Calculated properties

r²SCAN+rVV10 gives the reaction Si-CH3 + H2O → Si-OH + CH4 of one molecule with one Si-CH3 bond in carbon-doped oxide (SiCOH) with one CH3 for every three Si (amorphous Si30C10O55H30 model) (at one 1.83 Å bond picked for a low product, with the attacked Si bonded to 3 O and 1 C, and the leaving C to 3 H and 1 Si at angles of 109°, 112° and 113° to the bond, in the product) (remark: the glass is a bond-switching model) a QTAIM charge of the attacked Si center of 3.26 e and a q_Bader(O of the molecule) of -1.48 e.

r2SCAN predicts that an H atom (of a hydroxyl; nearest O at 0.968 and 2.30 Å; its O has Ga at 1.88 Å (which has 5 O), Ga at 2.08 Å (6 O)) at interstitial H (charge -1; as a hydroxyl; nearest metals Ga at 2.4 Å, Ga at 2.4 Å, Ga at 2.8 Å, Ga at 3.2 Å and Ga at 3.4 Å) in amorphous Ga2O3 (remark: such values missed their lab check, which had only other elements; a learned potential made the glass; metals trap two of the electrons, and in HSE06 such forms are almost never as stable as charge +1; includes a lasting rearrangement of the glass) has a ²H quadrupole coupling C_Q (eQV_zz/h) of 0.291 MHz and an EFG asymmetry parameter η of 0.08.

rev-vdW-DF2 gives a parallel bilayer of PtSe2 on HfS2 in AbC CaB stacking (stacking sequence read from the bottom up, capital letters denote anions, lattice-matched by strain) (remark: not checked against measurements) a dipole potential step (upper vacuum relative to lower vacuum) of 99.3 mV.

HSE06 on r²SCAN geometries gives an O atom (bonded to 1 Ga and 3 Zn; to 1 Ga and 2 Zn without the defect; 2.98 Å from the defect) at interstitial H (charge -1; as a hydroxyl; nearest metals Zn at 2.3 Å, In at 2.6 Å, Zn at 2.9 Å, In at 2.9 Å and Ga at 2.9 Å) in InGaZnO4 in a low-density amorphous state at 5.53 g/cm³ (remark: such values missed their lab check; a learned potential made the glass; metals trap two of the electrons, and in HSE06 such forms are almost never as stable as charge +1) an electric quadrupole coupling constant C_Q of the O-17 nucleus of 2.85 MHz.

PBE0-D3(BJ)//ωB97X-D3(BJ) predicts that gaseous Rh(EtCp)(CO) has a singlet–triplet gap (E_T − E_S) of 3.0 kJ mol⁻¹.

r²SCAN+rVV10 gives La-doped tetragonal (P42/nmc) Hf0.5Zr0.5O2 with La on 6.25% of cation sites and compensating vacancies on 1.56% of O sites (lattice-matched to the polar phase's (111) plane under -2% biaxial strain, own minimum-energy orientation, cation disorder from a single Hf15Zr15La2O63 SQS) (remark: the tetragonal cell is distorted, and is tetragonal only on average) a mean net Bader charge of La of 2.15 e, a mean net Bader charge of Hf of 2.72 e, a mean net Bader charge of Zr of 2.68 e and a mean net Bader charge of O of -1.36 e.

ωB97M-V//ωB97X-D3(BJ) predicts that the gas-phase ion-pair formation e⁻ + SnMe3(NH2) → SnMe3⁺ + NH2⁻ + e⁻ (remark: not checked against measurements) has a thermochemical reaction threshold ΔE(0 K) of 8.94 eV.

HSE06-D3(BJ)//r²SCAN+rVV10 gives the etch step (*O)3Si(OCH3) + HCl(g) → (*O)3SiCl + CH3OH(g) (HCl replacing OCH3) on (101)-oriented α-cristobalite SiO2 with 4.9 single surface silanol groups per square nanometer (lateral cell size: 1.63 nm²) a calculated thin-slab bandgap (before the etch step, surface states included) of 7.31 eV, a HOMO level of the slab before the etch step (E_vac = 0) of -8.57 eV, a vacuum-aligned LUMO level of the starting slab of -1.26 eV, a calculated E_LUMO − E_HOMO of the reacted thin slab (surface states counted, any gas product removed) of 7.71 eV, a highest occupied orbital energy ε_HOMO of the slab relative to E_vac (post-step, any volatile product removed) of -9.14 eV and an E_LUMO of the reacted slab (E_vac = 0, any gas product removed) of -1.43 eV.